Co at the (11-22)[1-100] symmetric tilt grain boundary in hcp Ru, substituting on the most compressed Ru site, one solute atom per 0.95 nm² by r²SCAN (remark: this method missed its lab check) => E_seg vs. substitutional solute in bulk Ru (E_seg < 0: segregation favored) -0.11 eV
tantalum at the coincidence-lattice interface of ruthenium (0001) with the titanium-terminated (111) face of TiN, 1.01 nm² of interface per solute atom, surface cell ratio 16:13, relative rotation 13.9°, residual TiN strain 0.3% / 0.3% by RPBE (remark: not checked against measurements; an idealized interface, with no sites tried inside the TiN) => impurity segregation energy from substitutional solution in bulk ruthenium, energetically most favourable site (negative if bound) -0.16 eV
Ti at the coincidence-site interface formed by Ru(0001) and wurtzite-type AlN(000-1) with N termination, most compressed Ru site substituted (one solute per 0.76 nm²), 4:3 commensurate cells, misorientation 30°, AlN strains 0.5% and 0.5% by r²SCAN (remark: not checked against measurements; an idealized interface, with no sites tried inside the AlN) => E_seg vs. substitutional solute in bulk Ru (E_seg < 0: segregation favored) -0.13 eV
copper at the coincidence-lattice interface between Ru(0001) and the Si-terminated (111) face of cubic 3C-SiC, 0.76 nm² of interface per solute atom, surface cell ratio 4:3, relative rotation 30°, residual SiC strain 1.4% / 1.4% by r²SCAN (remark: not checked against measurements; an idealized interface, with no sites tried inside the SiC) => impurity segregation energy from substitutional solution in bulk ruthenium, energetically most favourable site (negative if bound) -0.73 eV